| crystal | system | functional | H-C distance (forming bond) [Å] | H-C Mayer bond order (forming bond) |
|---|---|---|---|---|
| the transition state of the gas-phase protolysis Pt(MeCp)(CH3)3 + HCl → Pt(CH3)3Cl + MeCpH | singlet path; MeCpH: 1-methylcyclopentadiene | ωB97X-D3(BJ) | 1.87 | 0.10 |